Calculations on a vacant sulfur site (Va(S)) in rhombohedral Zn2In2S5 (R3m) (3a site at (0, 0, 0.95)) with DD-RSH-CAM (remark: further charges may be stable; The perfect crystal gains by a distortion that a defect or a carrier set off in another calculation, so it is probably unstable at 0 K, and these numbers are for the undistorted form) yield a transition level above valence band (+2/0) of 0.69 eV and a transition level below conduction band (+2/0) of 0.53 eV.
With HSE06 hybrid DFT, we obtain for a pair made of a tin atom occupying an indium lattice site and the fluorine interstitial (Sn(In)–F(i)) in monoclinic InGaZnO4 (P2/m) (modeled as an ordered alloy) (remark: Sn_In–F_i(+2) can rearrange into a lower defect; Sn_In–F_i can rearrange into a lower defect) a net spin moment (charge +2) of 0 μB.
With r2SCAN+rVV10 with HSE06 band edges, we obtain for Sb on Sn's site in CaCdSn2Se4 (P2/m) (site 1g at 0.5 0 0.5, in the growth that favours it most) a formation energy with Fermi level at valence band top (charge +1) of 0.10 eV and a formation energy with Fermi level at valence band top (charge 0) of 0.37 eV.
With r2SCAN meta-GGA, we obtain for a randomly substituted solid solution of MgWxMo1−xO4 (x = 0.1) (P2/c) a mixing energy of -0.1 meV/atom, an interaction parameter of -0.004 eV per shared site, a density of 4.91 g/cm³ and a volume above Vegard's law of 0.0 %.